The (10-10) surface of TaVC2 [R-3m] (3.5 Å film) was studied in r²SCAN, where its work function Φ equals 3.90 eV.